compound; symmetry; method; remark; heat of formation [eV per atom]
PdPt₅; #12; r2SCAN meta-GGA; -; 0.0
Cd₅S₂Se₃; #166; DFT-LDA; -; -0.5
InGaP₂; #26; DFT (PBEsol); -; -0.3
HP-LaPdSn; -; r2SCAN meta-GGA; -; -1.0
CsAgCl2; P4/nmm; MACE-MPA-0+D3(BJ) (machine-learned potential); -; -1.4
SnMgSeTe; #186; r²SCAN+rVV10; -; -0.7
Sc2InAlN4; Cmmm; rev-vdW-DF2; -; -1.3
Ca₃Ag₂Al; #123; DFT (PBEsol); -; -0.3
Zr₃Ru₆Sn₂Ge; #71; r²SCAN-L; -; -0.6
WV₃N₄; #25; MACE-MPA-0 (machine-learned potential); -; -0.8
Sn3SSe3Te2; P3m1; HSE06+D3(BJ); -; -0.3
Mo₂AlRh; #139; r²SCAN+rVV10; -; -0.3
GaAu₂Cu₉; #164; HSE06 hybrid DFT; -; -0.1
Ag₂SrSnCl₆; #146; AM05; doubtful: it includes the strain energy of another functional's geometry; -1.1
Ru₂GeSn; #123; PET-OMat-S (machine-learned potential); -; -0.1
ZrTiPd; #129; r2SCAN meta-GGA; -; -0.5
InAl₂Ga₄P₄Sb₃; #8; DFT (PBEsol); -; -0.2
MgCdSe₂; #26; HSE06 hybrid DFT; doubtful: it includes the strain energy of another functional's geometry; -1.1
SrMgPtGe₂; #119; r2SCAN meta-GGA; -; -0.7
Zr₆Ti₄MgAg; #139; r²SCAN+rVV10; -; 0.0
InGa₃Al₂As₆; #25; PET-OMAD-S (machine-learned potential); -; -0.3
HfRu₂Si₂; #139; RPA@r²SCAN; -; -0.7
InAl₂GaP₂Bi₂; #38; PET-OMat-S (machine-learned potential); -; -0.1
LaAlTa₂O₈; #44; HSE06 hybrid DFT; -; -3.0